Calculated properties

PBEsol+U predicts that monoclinic Nb3O5 in Cc, monoclinic has a static dielectric constant ε0 of 15.1. PBEsol + SOC predicts that Ca4PtZn3 in Pmm2 has a temperature coefficient of resistance (TCR) at 300 K of 0.35 % per K, a volume resistivity at 77 K of 5.8 micro-ohm cm, a lowest 8 nm nanowire resistivity among the three axes at 300 K of 27 micro-ohm cm, a current-weighted MFP at 300 K of 6.5 nm, a τ_Drude (300 K) of 12 fs and an electronic part of the thermal conductivity at 300 K derived from the electrical resistivity via the W–F law of 24 W m⁻¹ K⁻¹. r²SCAN+U predicts that ilmenite-type NiMnO3 in R-3 (at 600 K) has a median phonon MFP for thermal transport of 34 nm, a median velocity of the phonons responsible for heat conduction of 4.2 km/s and a median τ of heat-carrying phonons of 7.4 ps. HSE06 + SOC predicts that electrons in monoclinic LiSbS2 in C2/c, monoclinic has a S (600 K, doping 1e+18 cm⁻³) of -624 μV K⁻¹, a S (600 K, doping 1e+19 cm⁻³) of -426 μV K⁻¹, a S (600 K, doping 1e+20 cm⁻³) of -234 μV K⁻¹ and a S (600 K, doping 1e+21 cm⁻³) of -77 μV K⁻¹.